Task: estimate the HSE06 ΔSCF on r²SCAN geometries result for an yttrium atom occupying a zirconium lattice site adjacent to an yttrium atom occupying a zirconium lattice site in HfZrO4 (HZO) in Pc (polar orthorhombic phase, Hf and Zr in alternate (001) planes, charge 0, atom: Y with 8 O at 2.16 to 3.05 Å, part of the defect) (remark: such values missed their lab check, which had only other elements).
Answer: Y 3d binding energy minus that of yttrium substituting for hafnium in charge state -1 0.12 eV